PdCuP (palladium copper phosphide) in P-62m, S incorporated on the P sublattice (S_P) (9-fold site), 11.1% S substitution | TPSS | density of electronic states g(E) within roughly 0.4 eV on either side of the Fermi level: 0.416 states/eV per atom
Ca4MgPb3Ge4 (calcium magnesium lead germanide) in P-43m | DFT-PBE | volume: 29.7 A^3/atom
rock-salt YSb in Fm-3m | DFT-PBE | a-axis lattice constant: 6.205 angstrom | density: 5.858 g/cm^3 | mean nearest-neighbour (NN) spacing: 3.102 angstrom | smallest interatomic separation: 3.102 angstrom [experiment: a = 6.165 Å (NaCl type), density = 5.97 g/cm³ (298 K)]
Si2GeSn in R3m | DFT-PBEsol | a-axis lattice constant: 4.080 angstrom | cell length c: 20.05 angstrom | density: 4.266 g/cm^3 | mean nearest-neighbour (NN) spacing: 2.452 angstrom | smallest separation between two non-hydrogen atoms: 2.400 angstrom
Sb4STe5 in P1, Br substituting for Te (site 3 of 5), 1 in 15 | r2SCAN+D4 | calculated highest occupied to lowest unoccupied eigenvalue gap: 0.000 eV
In2GaAlSe6 in Cm, sheet, 2 layers | PBE+D3(BJ) (remark: doubtful) | ionization potential: 5.32 eV
CoAsP in P21 | DFT-PBE | directionally averaged hole effective mass (harmonic mean): 0.631 m_0
FeNi3B2 in Fmm2, (110) surface, 3.6 Å film | DFT (LDA) (remark: not the ground state; doubtful: it includes the strain energy of another functional's geometry) | γ_surf: 2.88 J/m2
(10-10)-oriented L11 NiCu surface, film 5.7 angstroms in thickness | DFT-PBEsol (remark: doubtful) | magnetic moment: 0.22 μB/atom
YSc2Al3N6 in Cm | DFT (LDA) (remark: doubtful: it includes the strain energy of another functional's geometry) | E_mix (ref. YSc5N6 and YAl5N6, both C2/m): 112.1 meV atom⁻¹
ScTaO4 in Cmmm, Hf substituting for Ta, under -3% of biaxial strain in the (100) plane ({110} on the underlying tetragonal axes), 1 in 4 | DFT-PBE (remark: doubtful: it includes the strain energy of another functional's geometry) | substitution energy E_sub: 0.79 eV
Sn4SiGeN8 in Pm | DFT-r2SCAN | calculated max. energy gap near EF: 1.279 eV | calculated highest occupied to lowest unoccupied eigenvalue gap: 1.279 eV
Hf2ZrTiO8 in P2 | revTPSS (remark: doubtful: it includes the strain energy of another functional's geometry) | formation enthalpy: -3.35 eV per atom
TaMoS2Se2 in P-6m2, under -3% of biaxial strain in the (0001) plane (on the ordered crystal's own axes) | rev-vdW-DF2 (remark: doubtful) | density of electronic states g(E) within roughly 0.4 eV on either side of the Fermi level: 0.451 states/eV per atom
SnPtS4 in Imma | HSE06@PBE | calculated max. energy gap near EF: 1.557 eV | calculated highest occupied to lowest unoccupied eigenvalue gap: 1.557 eV
greenockite (cadmium monosulfide), (10-10)-oriented surface, film 10.7 angstroms in thickness | DFT-PBE (remark: doubtful: it includes the strain energy of another functional's geometry) | γ_surf: 0.32 J/m2
ordered Na0.25Li0.75H in Pm-3m | DFT-PBEsol (remark: doubtful) | directionally averaged hole effective mass (harmonic mean): 0.641 m_0
Cs3AlO3 (cesium aluminum oxide) in P21/c, P incorporated on the O sublattice (P_O) (site 2 of 3), 1 in every 12 substituted | DFT-PBEsol | substitution energy E_sub: 5.07 eV
YSc6InN8 (yttrium scandium indium nitride) in Cmmm, neutral N vacancy (V_N) (next to 1 In, 4 Sc and 1 Y), periodic cell with 32 atoms | DFT-PBE | average outward displacement of the defect's nearest neighbors: 0.050 angstrom | largest displacement of a host atom: 0.225 angstrom
NbMnP (niobium manganese phosphide) in Pnma, (0 1 0)-oriented surface, film 7.2 angstroms in thickness | DFT-PBE | density of electronic states g(E) within roughly 0.2 eV on either side of the Fermi level: 0.919 states/eV per atom | electron spin polarization in an energy window around EF: -16.63 % | maximum site-projected spin moment: 3.011 μ_B
CaCo2As2 (calcium cobalt arsenide) in I4/mmm, (1 0 1)-oriented surface, film 7.5 angstroms in thickness | DFT-r2SCAN (remark: doubtful) | E_vac − EF: 4.45 eV
Y2TaNbO8 (yttrium tantalum niobium oxide) in P1 | DFT-PBEsol | density: 6.837 g/cm^3 | mean nearest-neighbour (NN) spacing: 2.026 angstrom | a-axis lattice constant: 5.146 angstrom | unit-cell edge length b: 5.178 angstrom | cell length c: 5.334 angstrom | Nb–neighbour distance averaged over the 7 closest atoms: 2.062 angstrom
Ru in Fm-3m | DFT-PBE | bulk modulus B0: 311 GPa [experiment: Ru (phase not stated): bulk modulus = 314.7 GPa (single crystal, 73 K, Reuss value from single-crystal elastic constants)]
ZnI2, Br substituting for I in a sheet, 1 in 24 | DFT-PBEsol | electron affinity: 3.20 eV
(1 0 0)-oriented SbVO4 surface in I-4m2, film 3.9 angstroms in thickness | LDA+U | electron affinity: 4.10 eV
La3YAl4O12 (lanthanum yttrium aluminum oxide) in Im-3m | BLYP (remark: doubtful: it includes the strain energy of another functional's geometry) | E_mix (ref. LaAlO3 and YAlO3, both Pm-3m): 4.027 meV atom⁻¹
KLiTe (potassium lithium telluride) in P4/nmm, Ni incorporated on the Li sublattice (Ni_Li), doped at 1 in 8, biaxially strained by +1.5% in the (001) plane | DFT-HSE06 (remark: doubtful) | calculated max. energy gap near EF: 2.459 eV
(1 0 0)-oriented WGeSi surface in P4/nmm, film 8.1 angstroms in thickness | DFT-PBEsol | density of electronic states g(E) within roughly 0.2 eV on either side of the Fermi level: 0.559 states/eV per atom
ordered Sn0.25Si0.25Ge0.5 in P3m1 | DFT-PBEsol | calculated bandgap energy: 0.00 eV
InGa3P2Sb2 in Cm | MACE-MPA-0 (machine-learned potential) | E_mix (ref. In2PSb and Ga2PSb, both R3m): -1.170 meV atom⁻¹
NbSnS2 (niobium tin sulfide) in P63/mmc, neutral antisite Sn on the Nb sublattice (Sn_Nb), 32-atom cell, chemical potentials of the pure elements | DFT-PBEsol (remark: doubtful: it includes the strain energy of another functional's geometry) | E_form: 5.17 eV
WN in P63mc, C substituting for N, 1 in 18 | DFT-PBEsol | substitution energy E_sub: 1.71 eV